First-principles data

Calculations on interstitial Si near the interface of HfO2/SiO2 on Si(001) (2.6 Å into the amorphous SiO2 from interface 1, the upper (001) face of Si against SiO2, bonded to 2 O at charge +2, bonded to 1 O + 2 Si at charge -2) with HSE (remark: one site in one model; one charge is only metastable; includes a wider rearrangement of the stack; the defect moves or rebonds away from this site; this method missed its lab check) yield a (+1/0) charge transition level above the Si VBM of -0.59 eV, a trap depth below the Si conduction band, +1/0 transition of 1.72 eV, a (+1/0) charge transition level above the VBM of amorphous SiO2 of 3.18 eV, an E_CBM(a-SiO2) − ε(+1/0) of 4.30 eV, a (+1/0) charge transition level above the VBM of amorphous HfO2 of 2.61 eV and an E_CBM(a-HfO2) − ε(+1/0) of 2.95 eV. Calculations on interstitially incorporated C close to where the SiO2 film meets the Si(001) substrate in model 2 (interface 1, 1.3 Å deep in Si, 3 bonded Si neighbours when charged +1, 3 when charged -2) with r²SCAN (remark: one site in one model; one charge is only metastable; includes a wider rearrangement of the stack; the defect moves or rebonds away from this site; the same calculation in HSE06 missed its lab check) yield a (+1/0) charge transition level above the Si VBM of -0.22 eV. With HISS, we obtain for B_Si + H near the Si3N4/Si(001) interface (distance from interface 1 into the Si: 9.3 Å) (remark: one site in one model; one charge is only metastable; the same calculation in HSE06 missed its lab check) a (0/-1) charge transition level above the Si VBM of 1.58 eV. Calculations on an O vacancy complexed with added hydrogen near the interface of a HfO2 film with its Si(001) substrate (6.5 Å inside the amorphous HfO2 layer from interface 1, the top (001) Si face) with HISS (remark: one site in one model; a metastable level in HSE06; the passivant doesn't stay bonded at the defect; an unsure charge correction; its depth differs with its charge; the same calculation in HSE06 missed its lab check) yield a (+3/+2) charge transition level above the Si VBM of 0.97 eV.